Calculated properties

cubic ruthenium monosilicide (RuSi) [Pm-3m], in shear on (112) along [11-1], other stresses relaxed / RPBE (remark: past the first instability in r2SCAN) / shear stress based on instantaneous area at a shear strain γ of 14% 13.8 GPa / shear stress based on instantaneous area at a shear strain γ of 17.5% 15.4 GPa / shear stress based on instantaneous area at a shear strain γ of 21% 16.2 GPa / shear stress based on instantaneous area at a shear strain γ of 24.5% 16.6 GPa / shear stress based on instantaneous area at a shear strain γ of 28% 16.4 GPa / shear stress based on instantaneous area at a shear strain γ of 31.5% 16.1 GPa
germanium (Ge) [Fd-3m], ordered alloy with carbon at a site fraction x = 1/16 on the germanium sublattice, neutral Ge15C cell of symmetry F-43m, in shear on (111) along [11-2], other stresses relaxed / r²SCAN / shear stress based on instantaneous area at a shear strain γ of 21% 5.82 GPa / shear stress based on instantaneous area at a shear strain γ of 24.5% 5.99 GPa / shear stress based on instantaneous area at a shear strain γ of 28% 6.05 GPa / shear stress based on instantaneous area at a shear strain γ of 31.5% 5.93 GPa / shear stress based on instantaneous area at a shear strain γ of 35% 5.69 GPa
cubic vanadium nitride (VN) [Fm-3m], in shear on (001) along [110], other stresses relaxed / r²SCAN (remark: in r2SCAN the structure is unstable, or nearly so, even before it's strained; run without spin, though a magnetic state lies lower at the highest stress) / shear stress based on instantaneous area at a shear strain γ of 40.2% 33.8 GPa / shear stress based on instantaneous area at a shear strain γ of 42% 22.1 GPa
cubic nickel monoaluminide (NiAl) [Pm-3m], under a constant hydrostatic pressure of 4 GPa, in shear on (110) along [001], other stresses relaxed, stress and strain counted from the hydrostatic state / r²SCAN / shear stress based on instantaneous area at a shear strain γ of 1.4% 1.98 GPa / shear stress based on instantaneous area at a shear strain γ of 3.5% 4.94 GPa / shear stress based on instantaneous area at a shear strain γ of 7% 9.63 GPa / shear stress based on instantaneous area at a shear strain γ of 10.5% 13.6 GPa / shear stress based on instantaneous area at a shear strain γ of 14% 16.8 GPa / shear stress based on instantaneous area at a shear strain γ of 17.5% 18.8 GPa
hexagonal cobalt (Co) [P6_3/mmc], under a constant hydrostatic pressure of 4 GPa, in shear on (0001) along [1-100], other stresses relaxed, stress and strain counted from the hydrostatic state / RPBE / shear stress based on instantaneous area at a shear strain γ of 1.4% 1.36 GPa / shear stress based on instantaneous area at a shear strain γ of 3.5% 3.31 GPa / shear stress based on instantaneous area at a shear strain γ of 5.2% 4.75 GPa / shear stress based on instantaneous area at a shear strain γ of 6.1% 5.31 GPa / shear stress based on instantaneous area at a shear strain γ of 7% 5.77 GPa / shear stress based on instantaneous area at a shear strain γ of 7.9% 5.98 GPa
ZnO [P63mc], wurtzite structure, under a constant hydrostatic tension of 2 GPa, in shear on (0001) along [1-100], other stresses relaxed, stress and strain counted from the hydrostatic state / r²SCAN / shear stress based on instantaneous area at a shear strain γ of 36.8% 8.47 GPa / shear stress based on instantaneous area at a shear strain γ of 38.5% 7.88 GPa
hexagonal hafnium diboride (HfB2) [P6/mmm], AlB2-type structure, in shear on (0001) along [2-1-10], other stresses relaxed / r²SCAN / shear stress based on instantaneous area at a shear strain γ of 21% 41.8 GPa / shear stress based on instantaneous area at a shear strain γ of 24.5% 43.8 GPa / shear stress based on instantaneous area at a shear strain γ of 28% 44.3 GPa / shear stress based on instantaneous area at a shear strain γ of 31.5% 43.6 GPa / shear stress based on instantaneous area at a shear strain γ of 35% 41.9 GPa
AlN [F-43m], in shear on (111) along [1-10], other stresses relaxed / GGA-PBEsol / shear stress based on instantaneous area at a shear strain γ of 21% 11.0 GPa / shear stress based on instantaneous area at a shear strain γ of 24.5% 11.7 GPa / shear stress based on instantaneous area at a shear strain γ of 28% 12.1 GPa / shear stress based on instantaneous area at a shear strain γ of 31.5% 12.0 GPa / shear stress based on instantaneous area at a shear strain γ of 35% 10.3 GPa